Simulation summary

| Compound | System | Functional | Remark | Dissociation energy at 0 K [eV] |
|---|---|---|---|---|
| removal of CHCl from gaseous C$_2$HCl$_3$ to leave CCl$_2$ | parent molecule: trichloroethylene | r²SCAN-D4//ωB97X-D3(BJ) | not checked against measurements; a ground state's spin is unsure | 5.69 |
| gas-phase dissociation SnCl(OEt) → SnCl + OEt | - | PBE0-D3(BJ)//ωB97X-D3(BJ) | not checked against measurements; a structure keeps a stray imaginary mode | 3.26 |
| gas-phase dissociation RhMeCl2 → RhCl2 + CH3 | - | ωB97M-V//ωB97X-D3(BJ) | not checked against measurements; a ground state's spin is unsure | 1.85 |
| gas-phase dissociation CoMe(CO) → Co(CO) + CH3 | - | B2GP-PLYP-D3(BJ)//ωB97X-D3(BJ) | not checked against measurements | 3.01 |
| unimolecular decomposition of SbOCl(g) to SbO(g) and Cl(g) | - | CCSD(T)//ωB97X-D3(BJ) | not checked against measurements | 3.38 |
| removal of OH from gaseous Zr(OH)$_3$ to leave Zr(OH)$_2$ | - | ωB97M-V//ωB97X-D3(BJ) | not checked against measurements; a ground state's spin is unsure | 5.75 |
| gas-phase dissociation BCl2(NEt2) → BCl2 + NEt2 | - | PBE0-D3(BJ)//ωB97X-D3(BJ) | not checked against measurements | 5.17 |
| the gas-phase dissociation GaBr2I → GaBrI + Br | - | PBE0-D3(BJ)//ωB97X-D3(BJ) | not checked against measurements | 3.41 |